Computed values

optB88-vdW//r2SCAN+rVV10 gives HfCl4 adsorbed on a full inhibitor layer of phenol (bound by phenol → C6H5O* + H*; 1.7 per nm²) on a-Si3N4 slab terminated by NH2 (4.3 nm⁻²) and NH (4.3 nm⁻²) (supercell area of 1.16 nm²) (remark: not checked against measurements; one patch of a glass that a learned potential made; the slab has a lower form) a molecular adsorption energy (negative if bound) of -1.95 eV.

transition-state theory on rev-vdW-DF2//r2SCAN+rVV10 gives the reaction [C6H6N]* + AlHMe2 → Me* + [C6H6N]AlHMe (AlHMe2 = hydridodimethylaluminium) at a full inhibitor layer of aniline (bound by aniline → C6H6N* + ½ H2; 5.4 per nm²) on bare copper(111) (1.48 nm² surface unit cell, gas-phase pressure of 10 Pa) (remark: not checked against measurements; a lower path may exist; an inhibitor lifts off the surface, over an unknown barrier; from a constrained structure, not a true saddle; includes a rearrangement of the surface; its electronic state is in doubt; the top may be a constrained point on the way into the layer; with estimated vibrations) a log10 of the rate constant of the reaction from the adsorbed state in s⁻¹ (250 °C) of -21.6.

optB88-vdW//r2SCAN+rVV10 gives the reaction Ru(EtCp)* + H2 → RuH* + EtCpH on Ru(EtCp)(dmpd)-exposed amorphous HfO2 (6.7 OH·nm⁻²) carrying O-Ru(EtCp)* from reaction with O-H*, with Hdmpd released (supercell area of 1.19 nm²) (remark: not checked against measurements; one patch of a glass that a learned potential made; the reference surface relaxed to a lower form) a reaction energy (from the separated reactants to the separated products) of 2.96 eV and a reaction energy (from the separated reactants to the separated products, with the surface annealed) of 2.54 eV.

r2SCAN+rVV10 predicts that the reaction Ru(EtCp)2 → C14H17Ru* + H* (by C-H scission, and then H2O leaves to the gas; Ru(EtCp)2 = bis(ethylcyclopentadienyl)ruthenium) at a full inhibitor layer of pyridine (bound by pyridine → pyridine*; 1.9 per nm²) on Ru(0001) surface covered by disordered RuO2 with 3.8 OH/nm² (Ru native-oxide model) (supercell area of 1.57 nm²) (remark: not checked against measurements; one patch of a glass that a learned potential made; the reference layer relaxed to a lower form) has a transition-state energy (relative to the separated reactants) of -0.10 eV, an activation barrier (from the adsorbed state) of 1.07 eV, a shift of the transition-state energy by the inhibitor (inhibited less uninhibited surface, each at its best site) of 0.32 eV, a reaction energy (from the separated reactants to the adsorbed products) of -0.69 eV and a reaction energy (from the separated reactants to the separated products) of 0.24 eV.